Calculated properties

When a (001) slab of Nb<sub>2</sub>Ta<sub>9</sub> (C2/m, No. 12) (10.9 Å slab) is calculated with DFT (r2SCAN), the vacuum work function is 3.73 eV.
When a (001) film of Mg4In5Ga (about 14 Å thick (on the ordered crystal's own axes), with Hg for the outermost In) is calculated with DFT (PBEsol), the vacuum work function is 3.93 eV.
We ran DFT (r2SCAN) on a (100) slab of KNi<sub>2</sub>P<sub>2</sub>Sb<sub>2</sub> (Immm, No. 71) (12.6 Å slab) and found that its vacuum work function is 3.84 eV.
We ran r2SCAN+SOC on a (100) slab of PRh<sub>3</sub>Y (I4mm, No. 107) (5.9 Å slab) and found that its vacuum work function is 4.20 eV.
We ran DFT (PBEsol) on the (100) surface of MnPt2Cu6 (C2/m) (10.5 Å film) (remark: not the ground state) and found that its vacuum work function is 4.41 eV.
When a (10-10) film of La6In2Sb (about 8 Å thick (on the ordered crystal's own axes), with Al for the outermost In) is calculated with PBEsol+SOC, the vacuum work function is 3.07 eV.
We ran r2SCAN+D3(BJ) on a sheet of TaPdTe2 (P21/c) (1 layer) and found that its vacuum work function is 4.45 eV.
We ran hybrid DFT (HSE06) on a (101) slab of CuNb<sub>5</sub> (P4/mmm, No. 123) (12.4 Å slab) and found that its vacuum work function is 3.44 eV.